Calculated properties

SevenNet-l3i5 (machine-learned potential) predicts that Al4PAs3 in Amm2, orthorhombic has a lowest zone-centre optic mode frequency (negative when imaginary) of 74.67 cm⁻¹.
DFT (PBEsol) predicts that YP2 in P6/mmm has a volume of 18 Å³ per atom.
GLLB-SC gives GaAlN2 in P3m1, trigonal (+1.6% biaxial strain in the (0001) plane, other dimensions held) an electron band mass of 0.26 m₀.
PBE+U gives a sheet of CrOBr (+3% biaxial strain in its plane) an ionization energy of 6.4 eV.
DFT (PBEsol) predicts that LiAg2Al in Fm-3m, cubic (on the lattice of LiAg2In) has a density of electronic states g(E) within roughly 0.2 eV on either side of the Fermi level of 0.294 states/eV per atom, a Fermi velocity averaged over the Fermi surface of 11.64 10⁵ m/s, a direction-averaged Drude plasma frequency of 7.912 eV and a (ρλ)_avg over directions of 9.386 10⁻¹⁶ Ω m².
DFT (PBEsol) gives Fe6CoPt in P4/mmm, tetragonal a magnetization M of 2.3 μ_B/atom.
DFT (PBE) gives scheelite-type NaO4I (+3% biaxial strain in the (001) plane) (remark: doubtful) a hole effective mass m_h* harmonically averaged over directions of 4.060 m₀.
DFT (PBEsol) predicts that SnSi3O8 in P3m1, trigonal (on the lattice of GeSi3O8) has an average distance from each atom to its closest neighbor of 1.590 Å and a ⟨d⟩ from the Sn site to its 4 NNs of 1.831 Å.
DFT (PBEsol) predicts that Al5GaN6 in P3m1 has an E_form of -1.3 eV/atom.
MACE-MPA-0 (machine-learned potential) gives Fe2GaSi in P-6m2 a C44 of 69.52 GPa, a Poisson's ratio ν_H in the Hill approximation of 0.268, a v_L (polycrystal) of 6.192 km/s, a v_t (polycrystal) of 3.486 km/s and a Θ_D (elastic) of 478.9 K.
SevenNet-l3i5 (machine-learned potential) predicts that Hf3Ta3Al6C10 in P-3m1 has a volume of 12 Å³ per atom.
WC gives LaYAl2O6 in I-42m, tetragonal (remark: doubtful: it includes the strain energy of another functional's geometry) an E_form of -3.4 eV/atom.
DFT (PBEsol) gives InGaNAs in P3m1 (+1.6% biaxial strain in the (0001) plane) an out-of-plane strain ε_⊥ for the (0001) orientation of -1.289 %.
DFT (PBE) gives Nb2MnSi6 in C222, orthorhombic (+2% biaxial strain in the (001) plane) a unit cell dimension a of 4.725 Å, a length of lattice vector b of 8.383 Å, a c of 6.475 Å, a density of 5.299 g/cc, an average distance from each atom to its closest neighbor of 2.521 Å and a shortest Nb–neighbor distance in the first coordination shell of 2.562 Å.
PBE+D3(BJ) gives Sr2PbSnF8 in P4mm, tetragonal an E_form of -3.1 eV/atom.
DFT-LDA gives NbWSSe3 in P3m1, trigonal a density of electronic states g(E) within roughly 0.2 eV on either side of the Fermi level of 0.459 states/eV per atom.
PET-OMat-S (machine-learned potential) predicts that TaWMo2N4 in P3m1, trigonal (-0.5% uniaxial strain along [0001]) has a volume of 10 Å³ per atom.
DFT (PBEsol) predicts that NbTiN in Pmn2_1, orthorhombic has a volume of 13 Å³ per atom.
DFT (PBE) predicts that HfZr3O8 in Pmm2, orthorhombic (+1.5% biaxial strain in the (010) plane) has a unit cell dimension a of 3.672 Å, a length of lattice vector b of 7.148 Å, a c of 5.357 Å, a density of 6.852 g/cc, an average distance from each atom to its closest neighbor of 2.067 Å and a shortest Hf–neighbor distance in the first coordination shell of 2.058 Å.
DFT (PBEsol) predicts that Ta5NbC6 in Pmmm, orthorhombic (+0.75% biaxial strain in the (001) plane) has a unit cell dimension a of 3.163 Å, a length of lattice vector b of 4.476 Å, a c of 9.377 Å, a density of 13.38 g/cc, an average distance from each atom to its closest neighbor of 2.220 Å and a shortest Ta–neighbor distance in the first coordination shell of 2.214 Å.
PET-OMat-S (machine-learned potential) gives AlNi2Cu2 in R-3m a volume of 12 Å³ per atom.
DFT (PBEsol) gives Ti2S3O in Amm2, orthorhombic (+0.8% uniaxial strain along [010]) a unit cell dimension a of 3.242 Å, a length of lattice vector b of 8.312 Å, a c of 7.247 Å, a density of 3.536 g/cc, an average distance from each atom to its closest neighbor of 2.166 Å and a shortest O–neighbor distance in the first coordination shell of 1.926 Å.
optB88-vdW gives Mn2Ni5 in Immm, orthorhombic a density of electronic states g(E) within roughly 0.2 eV on either side of the Fermi level of 1.098 states/eV per atom, a spin polarization P close to the Fermi level of -44.27 % and a largest local magnetic moment (spin contribution) of 3.341 μB.
MACE-MPA-0 (machine-learned potential) gives CoPdNi in P3m1, trigonal (-1.5% biaxial strain in the (11-20) plane) a strain energy E_s of 6.331 meV/atom and a mean biaxial stress (tension positive) of -5.404 GPa.